Co(VO)2(PO4)2 (#14) by r2SCAN+U -> zz component of the Co electric-field-gradient tensor in its principal axis system 8.86 ×10²¹ V/m², electric field gradient asymmetry η at the cobalt nucleus 0.88, Co quadrupolar coupling magnitude 89.9 MHz, highest-frequency Co NQR line 17.7 MHz, zz component of the V electric-field-gradient tensor in its principal axis system 7.17 ×10²¹ V/m², electric field gradient asymmetry η at the vanadium nucleus 0.16
Na3AgU2Se6 (#12) by r2SCAN+rVV10 -> zz component of the Ag electric-field-gradient tensor in its principal axis system 1.91 ×10²¹ V/m², electric field gradient asymmetry η at the silver nucleus 0.02
K3Y2ScS6 (C2/m) by r2SCAN+rVV10 -> zz component of the Y electric-field-gradient tensor in its principal axis system 2.25 ×10²¹ V/m², electric field gradient asymmetry η at the yttrium nucleus 0.01, zz component of the Sc electric-field-gradient tensor in its principal axis system 0.30 ×10²¹ V/m², electric field gradient asymmetry η at the scandium nucleus 0.06, Sc quadrupolar coupling magnitude 1.61 MHz, highest-frequency Sc NQR line 0.345 MHz
FrLiBeF4 (P21/c) by r²SCAN -> zz component of the Fr electric-field-gradient tensor in its principal axis system 6.04 ×10²¹ V/m², electric field gradient asymmetry η at the francium nucleus 0.28, zz component of the Li electric-field-gradient tensor in its principal axis system 0.013 ×10²¹ V/m², electric field gradient asymmetry η at the lithium nucleus 0.78, Li quadrupolar coupling magnitude 0.012 MHz, highest-frequency Li NQR line 0.007 MHz
Ca3Cu2Ga9 (#71) by r²SCAN -> zz component of the Cu electric-field-gradient tensor in its principal axis system -0.82 ×10²¹ V/m², electric field gradient asymmetry η at the copper nucleus 0.07, Cu quadrupolar coupling magnitude 4.37 MHz, highest-frequency Cu NQR line 2.18 MHz
Ca2PaNpO8 (#10) by r²SCAN -> zz component of the Np electric-field-gradient tensor in its principal axis system -66.3 ×10²¹ V/m², electric field gradient asymmetry η at the neptunium nucleus 0.42
Y8Ge3AsTe4 (#166) by r2SCAN+rVV10 -> zz component of the Ge electric-field-gradient tensor in its principal axis system 0.98 ×10²¹ V/m², electric field gradient asymmetry η at the germanium nucleus 0.34, Ge quadrupolar coupling magnitude 4.64 MHz, highest-frequency Ge NQR line 0.766 MHz, zz component of the As electric-field-gradient tensor in its principal axis system 1.13 ×10²¹ V/m², electric field gradient asymmetry η at the arsenic nucleus 0.00
YMg3Al8 (P3m1) by r²SCAN -> zz component of the Y electric-field-gradient tensor in its principal axis system 0.73 ×10²¹ V/m², electric field gradient asymmetry η at the yttrium nucleus 0.00
Sc2Pd8Te (#123) by r²SCAN -> zz component of the Sc electric-field-gradient tensor in its principal axis system 0.05 ×10²¹ V/m², electric field gradient asymmetry η at the scandium nucleus 0.00, Sc quadrupolar coupling magnitude 0.276 MHz, highest-frequency Sc NQR line 0.059 MHz, zz component of the Te electric-field-gradient tensor in its principal axis system 4.38 ×10²¹ V/m², electric field gradient asymmetry η at the tellurium nucleus 0.00
KYHgSe3 (Cmcm) by r2SCAN+rVV10 -> zz component of the K electric-field-gradient tensor in its principal axis system 0.118 ×10²¹ V/m², electric field gradient asymmetry η at the potassium nucleus 0.85, K quadrupolar coupling magnitude 0.171 MHz, highest-frequency K NQR line 0.095 MHz, zz component of the Y electric-field-gradient tensor in its principal axis system 4.73 ×10²¹ V/m², electric field gradient asymmetry η at the yttrium nucleus 0.08
ordered Ba1.5Sr0.5CaWO6 (#1) by r²SCAN -> zz component of the Sr electric-field-gradient tensor in its principal axis system -2.90 ×10²¹ V/m², electric field gradient asymmetry η at the strontium nucleus 0.69, Sr quadrupolar coupling magnitude 21.4 MHz, highest-frequency Sr NQR line 3.42 MHz
La6CoNi2 (#14) by r²SCAN -> zz component of the Co electric-field-gradient tensor in its principal axis system 4.77 ×10²¹ V/m², electric field gradient asymmetry η at the cobalt nucleus 0.92, Co quadrupolar coupling magnitude 48.4 MHz, highest-frequency Co NQR line 9.43 MHz, zz component of the Ni electric-field-gradient tensor in its principal axis system -5.68 ×10²¹ V/m², electric field gradient asymmetry η at the nickel nucleus 0.34
Sc3AlC3 (#62) by r²SCAN -> zz component of the Al electric-field-gradient tensor in its principal axis system 2.63 ×10²¹ V/m², electric field gradient asymmetry η at the aluminum nucleus 0.20, Al quadrupolar coupling magnitude 9.34 MHz, highest-frequency Al NQR line 2.78 MHz
Ba2UPuO6 (I4/m) by r2SCAN+U -> zz component of the Ba electric-field-gradient tensor in its principal axis system -13.4 ×10²¹ V/m², electric field gradient asymmetry η at the barium nucleus 0.04, Ba quadrupolar coupling magnitude 76.2 MHz, highest-frequency Ba NQR line 38.1 MHz
RbAlCrF6 (#74) by r2SCAN+U -> zz component of the Rb electric-field-gradient tensor in its principal axis system 2.13 ×10²¹ V/m², electric field gradient asymmetry η at the rubidium nucleus 0.15, Rb quadrupolar coupling magnitude 6.89 MHz, highest-frequency Rb NQR line 3.46 MHz, zz component of the Al electric-field-gradient tensor in its principal axis system 1.50 ×10²¹ V/m², electric field gradient asymmetry η at the aluminum nucleus 0.04
Zr2TiNiPd3As4 (#6) by r²SCAN -> zz component of the Ti electric-field-gradient tensor in its principal axis system 3.09 ×10²¹ V/m², electric field gradient asymmetry η at the titanium nucleus 0.91, Ti quadrupolar coupling magnitude 18.5 MHz, highest-frequency Ti NQR line 3.61 MHz, zz component of the Ni electric-field-gradient tensor in its principal axis system -2.48 ×10²¹ V/m², electric field gradient asymmetry η at the nickel nucleus 0.40